DFT results

ZnO [F-43m], -1% uniaxial strain along [001] / PET-MAD-S 1.6+D3(BJ) (machine-learned potential) / strain energy per atom: 0.197 meV atom⁻¹ / uniaxial stress (+ tensile, − compressive): -0.495 GPa
ordered Mg0.5Zn0.5O [P3m1], (0001) biaxial strain, ε = +1% / PET-OMat-S (machine-learned potential) / strain energy per atom: 1.433 meV atom⁻¹ / average in-plane stress (σ_xx + σ_yy)/2 (tensile > 0): 1.864 GPa
gold (Au), (110) biaxial strain, ε = -1.5% / MACE-MPA-0 (machine-learned potential) / strain energy per atom: 2.642 meV atom⁻¹ / average in-plane stress (σ_xx + σ_yy)/2 (tensile > 0): -1.478 GPa
aluminium nitride (AlN), (10-10) biaxial strain, ε = +0.5% / MEAM (force field) / strain energy per atom: 0.491 meV atom⁻¹ / average in-plane stress (σ_xx + σ_yy)/2 (tensile > 0): 1.506 GPa
tetragonal platinous sulfide, [001] axis strained uniaxially by -0.5% / GFN1-xTB (tight binding) (remark: doubtful: it relaxed to a cell whose proportions differ from the given one's by over 8%) / strain energy per atom: 0.104 meV atom⁻¹ / uniaxial stress (+ tensile, − compressive): -0.413 GPa
Al2BAs3 [I-4m2], (110) biaxial strain, ε = -1.5% / PET-MAD-S 1.6 (machine-learned potential) / strain energy per atom: 4.499 meV atom⁻¹ / average in-plane stress (σ_xx + σ_yy)/2 (tensile > 0): -2.409 GPa
AlB3N4 [P-4m2], -0.75% biaxial strain in the (100) plane / GFN1-xTB (tight binding) / strain energy per atom: 1.776 meV atom⁻¹ / average in-plane stress (σ_xx + σ_yy)/2 (tensile > 0): -5.255 GPa
phi-AgIn2 [I4/mcm], (001) biaxial strain, ε = +0.5% / PET-MAD-S 1.6 (machine-learned potential) / strain energy per atom: 0.246 meV atom⁻¹ / average in-plane stress (σ_xx + σ_yy)/2 (tensile > 0): 0.357 GPa
BN [F-43m], +3% biaxial strain in the (001) plane, other dimensions held / GFN1-xTB (tight binding) / strain energy per atom: 29.81 meV atom⁻¹ / average in-plane stress (σ_xx + σ_yy)/2 (tensile > 0): 25.45 GPa
red copper oxide (Cu2O) [Pn-3m], uniaxial [001] strain of +1.5%, laterally clamped / DFT-PBEsol / strain energy per atom: 1.038 meV atom⁻¹ / uniaxial stress (+ tensile, − compressive): 2.056 GPa
Ba2N [R-3m], +4.5% shear strain between [11-20] and [0001] / PET-MAD-S 1.6 (machine-learned potential) / strain energy per atom: 0.694 meV atom⁻¹ / shear stress: 0.139 GPa
rutile iridium(IV) oxide, (001) biaxial strain, ε = +0.8% / SevenNet-l3i5 (machine-learned potential) / strain energy per atom: 1.558 meV atom⁻¹ / average in-plane stress (σ_xx + σ_yy)/2 (tensile > 0): 2.802 GPa
palladium (Pd), [001] axis strained uniaxially by +2.4% / GFN1-xTB (tight binding) / strain energy per atom: -0.242 meV atom⁻¹ / uniaxial stress (+ tensile, − compressive): 0.302 GPa
2H-SiC [P63mc], -2.4% uniaxial strain along [0001] / GFN1-xTB (tight binding) / strain energy per atom: 9.303 meV atom⁻¹ / uniaxial stress (+ tensile, − compressive): -11.02 GPa
GaBAs2 [P-4m2], +1% biaxial strain in the (001) plane / MS2 / strain energy per atom: 1.931 meV atom⁻¹ / average in-plane stress (σ_xx + σ_yy)/2 (tensile > 0): 2.453 GPa
cadmium(II) telluride (CdTe), biaxially strained by +3% in the (001) plane, cell otherwise fixed / DFT-PBE / strain energy per atom: 14.47 meV atom⁻¹ / average in-plane stress (σ_xx + σ_yy)/2 (tensile > 0): 1.985 GPa
NaSbF6 [Fm-3m], +3% uniaxial strain along [111], other dimensions held / PET-OMat-S (machine-learned potential) / strain energy per atom: 1.498 meV atom⁻¹ / uniaxial stress (+ tensile, − compressive): 0.812 GPa
indium monophosphide (InP), (001) biaxial strain, ε = +1.5% / RPBE / strain energy per atom: 2.828 meV atom⁻¹ / average in-plane stress (σ_xx + σ_yy)/2 (tensile > 0): 1.150 GPa
Zr2N2S [P-3m1], +1% biaxial strain in the (0001) plane / PET-MAD-S 1.6 (machine-learned potential) / strain energy per atom: 3.165 meV atom⁻¹ / average in-plane stress (σ_xx + σ_yy)/2 (tensile > 0): 3.420 GPa
rock-salt MgS [Fm-3m], +1.5% shear strain between [110] and [001] / MACE-MPA-0 (machine-learned potential) / strain energy per atom: 0.676 meV atom⁻¹ / shear stress: 0.815 GPa
ordered Mg0.5Zn0.5Se [P3m1], (0001) biaxial strain, ε = +2% / PET-MAD-S 1.6+D3(BJ) (machine-learned potential) / strain energy per atom: 5.921 meV atom⁻¹ / average in-plane stress (σ_xx + σ_yy)/2 (tensile > 0): 1.905 GPa
2H-stannic sulfide [P-3m1], (0001) biaxial strain, ε = +1% / r²SCAN+D3(BJ) / strain energy per atom: 2.252 meV atom⁻¹ / average in-plane stress (σ_xx + σ_yy)/2 (tensile > 0): 1.588 GPa
cristobalite-type boron orthophosphate, (001) biaxial strain, ε = +1% / DFT-r2SCAN / strain energy per atom: 0.218 meV atom⁻¹ / average in-plane stress (σ_xx + σ_yy)/2 (tensile > 0): 0.889 GPa
B2 RuAl [Pm-3m], +0.8% uniaxial strain along [110] / SevenNet-l3i5 (machine-learned potential) / strain energy per atom: 0.420 meV atom⁻¹ / uniaxial stress (+ tensile, − compressive): 1.230 GPa